| crystal | space group | case | method | remark | result |
|---|---|---|---|---|---|
| La2Pd2SiAs | P-6m2 | (11-20) surface, 10.7 Å film | vdW-DF-cx | doubtful: it includes the strain energy of another functional's geometry | surface energy 1.48 J/m2 |
| Ti5Co4Cu | P4/mmm | - | EAM (force field) | without LO-TO splitting | highest zone-center phonon 268 cm-1 |
| Zn2SiO4 | I-42m | (100) surface plane, film 7.1 angstroms in thickness | LDA | - | electron affinity 5.49 eV |
| Ti2PdNi2 | P4/mbm | (100) surface plane, film 13.5 angstroms in thickness | r²SCAN | - | surface energy 2.37 J/m2 |
| VAl2Cl8 | C2/c | - | r²SCAN | - | largest spin moment on one atom 2.608 μB |
| CsAu2P | Cmcm | (010) surface, 7.2 Å film | HSE12s | - | ionization potential 3.39 eV |
| SnPt2Se6 | P-31m | - | LDA | doubtful | electron effective mass 0.54 m_e |
| rhombohedral graphite (C) | R-3m | S substituting for C, 1 in 64 | SevenNet-l3i5 (machine-learned potential) | doubtful: it includes the strain energy of another functional's geometry | substitution energy 3.07 eV |
| YCuIn | P-62m | (10-10) surface, 19.3 Å film | LDA | doubtful: it includes the strain energy of another functional's geometry | surface energy 1.59 J/m2 |
| Na2LiRhH6 | Fm-3m | (110) surface, 5.1 Å film | MS-B86bl | doubtful: it includes the strain energy of another functional's geometry | surface energy 0.46 J/m2 |
| h-GaTe | - | substitutional chlorine impurity at the gallium site, substituted fraction x = 1/16 | LDA | - | density of states within about 0.4 eV of the Fermi level 0.201 states/eV per atom |
| Li6AsSb | P-6m2 | - | r²SCAN | - | volume 17.8 Å³/atom |